Simulation summary

When hexagonal ZnSc4N2S (No. 187) is calculated with r2SCAN meta-GGA, the wavelength of the reflectance dip is 580 nm and the reflectance at the local minimum of the reflection spectrum is 28 %.
When SrCu (Pnma) is calculated with r2SCAN meta-GGA, the real permittivity ε′ at 633 nm is -9.4 and the imaginary part of the dielectric function at 633 nm is 9.5.
When hexagonal Ti3ZnN (No. 194) is calculated with r2SCAN meta-GGA, the ε″ (interband, 0.5 eV) is 21, the ε″ (interband, 0.75 eV) is 34, the ε″ (interband, 1 eV) is 33, the ε″ (interband, 1.25 eV) is 25, the ε″ (interband, 1.5 eV) is 26 and the ε″ (interband, 2 eV) is 25.
When tetragonal ScMg2Sn (No. 123) is calculated with r2SCAN meta-GGA, the orbital-resolved DOS at E_F for Sc 3d (eV⁻¹ per Sc atom) is 0.88, the orbital-resolved DOS at E_F for Sn 5s (eV⁻¹ per Sn atom) is 0.002 and the orbital-resolved DOS at E_F for Sn 5p (eV⁻¹ per Sn atom) is 0.13.